{"formula": "aqueous species Sb(C6H4O2)(OH)2⁻", "case": "seesaw, singlet, ligand bound by 2 phenolic O; ligand, in any protonation state: catecholate", "xc": "ωB97M-V/SMD//B3LYP-D4 with no outer waters", "intrinsic atomic orbital charge on Sb [e]": 1.55, "intrinsic atomic orbital charge on the catecholate ligand [e]": -1.34, "mean intrinsic atomic orbital charge per hydroxide ligand [e]": -0.60, "intrinsic atomic orbital charge on the most positive H [e]": 0.384}
{"formula": "[SbF5]²⁻(aq)", "case": "distorted square pyramidal, S = 0", "xc": "ωB97M-V/SMD//B3LYP-D4 with no outer waters", "intrinsic atomic orbital charge on Sb [e]": 1.70, "mean intrinsic atomic orbital charge per F ligand [e]": -0.74}
{"formula": "aqueous species SbCl2(OH)4⁻", "case": "oct., spin mult. 1", "xc": "ωB97M-V/SMD//B3LYP-D4 with no outer waters", "intrinsic atomic orbital charge on Sb [e]": 2.15, "mean intrinsic atomic orbital charge per Cl ligand [e]": -0.52, "mean intrinsic atomic orbital charge per hydroxide ligand [e]": -0.53, "intrinsic atomic orbital charge on the most positive H [e]": 0.401}
{"formula": "aqueous [SbF3(OH)]⁻", "case": "seesaw, singlet", "xc": "ωB97M-V/SMD//B3LYP-D4 with no outer waters", "intrinsic atomic orbital charge on Sb [e]": 1.71, "mean intrinsic atomic orbital charge per F ligand [e]": -0.72, "intrinsic atomic orbital charge on the hydroxide ligand [e]": -0.55, "intrinsic atomic orbital charge on the most positive H [e]": 0.389}
{"formula": "aqueous [Sb(C6H6O7)(OH)]", "case": "distorted seesaw, singlet, ligand bound by 1 alcohol O and 2 carboxyl O, protonated at carboxyl O ×2; ligand, in any protonation state: citrate", "xc": "ωB97M-V/SMD//B3LYP-D4 with no outer waters", "intrinsic atomic orbital charge on Sb [e]": 1.68, "intrinsic atomic orbital charge on the citrate ligand [e]": -1.14, "intrinsic atomic orbital charge on the hydroxide ligand [e]": -0.54, "intrinsic atomic orbital charge on the most positive H [e]": 0.433}
{"formula": "[SbF3(H2O)2] dissolved in water", "case": "roughly square pyramidal, singlet", "xc": "ωB97M-V/SMD//B3LYP-D4 with no outer waters", "intrinsic atomic orbital charge on Sb [e]": 1.80, "mean intrinsic atomic orbital charge per F ligand [e]": -0.66, "mean intrinsic atomic orbital charge per water ligand [e]": 0.09, "intrinsic atomic orbital charge on the most positive H [e]": 0.425}
{"formula": "aqueous species Sb(C2O4)(OH)2⁻", "case": "seesaw, singlet, ligand bound by 2 carboxyl O; ligand, in any protonation state: oxalate", "xc": "ωB97M-V/SMD//B3LYP-D4 with no outer waters", "intrinsic atomic orbital charge on Sb [e]": 1.63, "intrinsic atomic orbital charge on the oxalate ligand [e]": -1.51, "mean intrinsic atomic orbital charge per hydroxide ligand [e]": -0.56, "intrinsic atomic orbital charge on the most positive H [e]": 0.393}
{"formula": "aqueous [SbF5(H2O)]", "case": "octahedral, singlet", "xc": "ωB97M-V/SMD//B3LYP-D4 with no outer waters", "intrinsic atomic orbital charge on Sb [e]": 2.68, "mean intrinsic atomic orbital charge per F ligand [e]": -0.59, "intrinsic atomic orbital charge on the water ligand [e]": 0.29, "intrinsic atomic orbital charge on the most positive H [e]": 0.477}
{"formula": "[SbF3(OH)2]²⁻(aq)", "case": "distorted square pyramidal, S = 0", "xc": "ωB97M-V/SMD//B3LYP-D4 with no outer waters", "intrinsic atomic orbital charge on Sb [e]": 1.59, "mean intrinsic atomic orbital charge per F ligand [e]": -0.78, "mean intrinsic atomic orbital charge per hydroxide ligand [e]": -0.63, "intrinsic atomic orbital charge on the most positive H [e]": 0.375}